{"compound": "tetragonal (P42/nmc) HfO2 with Ca on 6.25% of the cation sites and compensating vacancies on 3.12% of the O sites", "system": "stress-free, one quasi-random Hf30Ca2O62 cell", "method": "r2SCAN+rVV10", "remark": "the tetragonal cell is distorted, and is tetragonal only on average", "average QTAIM atomic charge of Ca [e]": 1.60, "average QTAIM atomic charge of Hf [e]": 2.73, "average QTAIM atomic charge of O [e]": -1.37}
{"compound": "polar orthorhombic ZrO2 (space group 29) with cation-site Ca at 3.12% and compensating O vacancies on 1.56% of the O sublattice", "system": "(111) film, +2% biaxial strain, one Zr31CaO63 SQS", "method": "r2SCAN+rVV10", "average QTAIM atomic charge of Ca [e]": 1.58, "average QTAIM atomic charge of Zr [e]": 2.69, "average QTAIM atomic charge of O [e]": -1.35}
{"compound": "monoclinic (P21/c) Hf0.5Zr0.5O2 with Ca on 3.12% of the cation sites and compensating vacancies on 1.56% of the O sites", "system": "stress-free, one quasi-random Zr16Hf15CaO63 cell", "method": "r2SCAN+rVV10", "average QTAIM atomic charge of Ca [e]": 1.57, "average QTAIM atomic charge of Hf [e]": 2.72, "average QTAIM atomic charge of Zr [e]": 2.68, "average QTAIM atomic charge of O [e]": -1.35}
{"compound": "tetragonal (P42/nmc) ZrO2 with Ca on 3.12% of the cation sites and Mo on 3.12% of the cation sites", "system": "stress-free, one quasi-random Zr30CaMoO64 cell", "method": "r2SCAN+rVV10", "average QTAIM atomic charge of Ca [e]": 1.59, "average QTAIM atomic charge of Zr [e]": 2.70, "average QTAIM atomic charge of Mo [e]": 2.81, "average QTAIM atomic charge of O [e]": -1.33}
{"compound": "calcium-doped Hf0.5Zr0.5O2, antipolar orthorhombic phase (Pbca), 3.12% of cation sites doped, 1.56% of oxygen sites vacant as compensation", "system": "+2% biaxial strain relative to the polar phase's (001) plane, lowest-energy orientation for this phase, one Zr16Hf15CaO63 SQS cell", "method": "r2SCAN+rVV10", "average QTAIM atomic charge of Ca [e]": 1.59, "average QTAIM atomic charge of Hf [e]": 2.73, "average QTAIM atomic charge of Zr [e]": 2.69, "average QTAIM atomic charge of O [e]": -1.36}
{"compound": "polar orthorhombic HfO2 (space group 29) with cation-site Ca at 3.12% and compensating O vacancies on 1.56% of the O sublattice", "system": "(001) film, -2% biaxial strain, one Hf31CaO63 SQS", "method": "r2SCAN+rVV10", "average QTAIM atomic charge of Ca [e]": 1.57, "average QTAIM atomic charge of Hf [e]": 2.72, "average QTAIM atomic charge of O [e]": -1.36}
{"compound": "polar orthorhombic Hf0.5Zr0.5O2 (space group 29) with cation-site Ca at 6.25% and compensating O vacancies on 3.12% of the O sublattice", "system": "(001) film, 0% biaxial strain, one Hf15Zr15Ca2O62 SQS", "method": "r2SCAN+rVV10", "average QTAIM atomic charge of Ca [e]": 1.58, "average QTAIM atomic charge of Hf [e]": 2.72, "average QTAIM atomic charge of Zr [e]": 2.68, "average QTAIM atomic charge of O [e]": -1.36}
{"compound": "tetragonal (P42/nmc) ZrO2 with Ca on 6.25% of the cation sites and compensating vacancies on 3.12% of the O sites", "system": "clamped to the polar phase's (111) plane at +2% biaxial strain, in its own lowest orientation, one quasi-random Zr30Ca2O62 cell", "method": "r2SCAN+rVV10", "remark": "the tetragonal cell is distorted, and is tetragonal only on average", "average QTAIM atomic charge of Ca [e]": 1.60, "average QTAIM atomic charge of Zr [e]": 2.69, "average QTAIM atomic charge of O [e]": -1.35}
{"compound": "monoclinic (P21/c) ZrO2 with Ca on 6.25% of the cation sites and W on 6.25% of the cation sites", "system": "stress-free, one quasi-random Zr28Ca2W2O64 cell", "method": "r2SCAN+rVV10", "average QTAIM atomic charge of Ca [e]": 1.58, "average QTAIM atomic charge of Zr [e]": 2.68, "average QTAIM atomic charge of W [e]": 3.14, "average QTAIM atomic charge of O [e]": -1.32}
{"compound": "tetragonal (P42/nmc) HfO2 co-doped with 6.25 at.% Ca and 6.25 at.% Mo (cation basis)", "system": "zero pressure, one Hf28Ca2Mo2O64 SQS", "method": "r2SCAN+rVV10", "remark": "the tetragonal cell is distorted, and is tetragonal only on average", "average QTAIM atomic charge of Ca [e]": 1.59, "average QTAIM atomic charge of Hf [e]": 2.74, "average QTAIM atomic charge of Mo [e]": 2.82, "average QTAIM atomic charge of O [e]": -1.33}
{"compound": "tetragonal (P42/nmc) HfO2 with Ca on 6.25% of the cation sites and compensating vacancies on 3.12% of the O sites", "system": "clamped to the polar phase's (001) plane at +2% biaxial strain, in its own lowest orientation, one quasi-random Hf30Ca2O62 cell", "method": "r2SCAN+rVV10", "remark": "the tetragonal cell is distorted, and is tetragonal only on average", "average QTAIM atomic charge of Ca [e]": 1.61, "average QTAIM atomic charge of Hf [e]": 2.73, "average QTAIM atomic charge of O [e]": -1.37}
{"compound": "antipolar orthorhombic (Pbca) Hf0.5Zr0.5O2 with Ca on 6.25% of the cation sites and compensating vacancies on 3.12% of the O sites", "system": "stress-free, one quasi-random Hf15Zr15Ca2O62 cell", "method": "r2SCAN+rVV10", "average QTAIM atomic charge of Ca [e]": 1.59, "average QTAIM atomic charge of Hf [e]": 2.72, "average QTAIM atomic charge of Zr [e]": 2.68, "average QTAIM atomic charge of O [e]": -1.36}